Computed values

When Ta9IrSb2 (space group P-3, trigonal) is calculated with PBEsol, the resistivity at 300 K of a square wire 8 nm wide is 305.9 μΩ cm.
We ran PBEsol on SrC6F (space group P-6m2, hexagonal) and found that its resistivity at 300 K of a square wire 8 nm wide is 13.7 μΩ cm.
When In3GeO6 (space group Cmc2_1, orthorhombic) is calculated with PBEsol, the resistivity at 300 K of a square wire 8 nm wide is 56.7 μΩ cm.
When CoNiSi4 (space group P4/mmm) is calculated with PBEsol, the resistivity at 300 K of a square wire 8 nm wide is 24.6 μΩ cm.
We ran PBEsol on YCo2Si2 (space group I4/mmm, tetragonal) and found that its resistivity at 300 K of a square wire 8 nm wide is 19.1 μΩ cm.
When BaCaN4 (space group C2/m) is calculated with PBEsol, the resistivity at 300 K of a square wire 8 nm wide is 25.7 μΩ cm.
We ran PBEsol on ScTiB4 (space group P6/mmm, hexagonal) and found that its resistivity at 300 K of a square wire 8 nm wide is 17.1 μΩ cm.
We ran PBEsol on DyCu2Si2 (space group I4/mmm) and found that its resistivity at 300 K of a square wire 8 nm wide is 25.6 μΩ cm.
We ran PBEsol on MnP-type NiGe and found that its resistivity at 300 K of a square wire 8 nm wide is 19.9 μΩ cm.
When Pd2AgHg (space group I4/mmm, tetragonal) is calculated with PBEsol, the resistivity at 300 K of a square wire 8 nm wide is 15.8 μΩ cm.
When Ti3B2C2 (space group R-3m, rhombohedral) is calculated with PBEsol, the resistivity at 300 K of a square wire 8 nm wide is 38.9 μΩ cm.
When TiVRe2 (space group Fm-3m, cubic) is calculated with PBEsol, the resistivity at 300 K of a square wire 8 nm wide is 16.8 μΩ cm.
We ran PBEsol on PdAs2 (space group Pnnm, orthorhombic) and found that its resistivity at 300 K of a square wire 8 nm wide is 38.4 μΩ cm.
We ran PBEsol on CsTi4Ge4Te4 (space group Cmmm) and found that its resistivity at 300 K of a square wire 8 nm wide is 28.6 μΩ cm.
We ran PBEsol on LaTe3 (space group Cmcm, orthorhombic) and found that its resistivity at 300 K of a square wire 8 nm wide is 38.2 μΩ cm.
When Sc5PS4 (space group I4/m) is calculated with PBEsol, the resistivity at 300 K of a square wire 8 nm wide is 27.3 μΩ cm.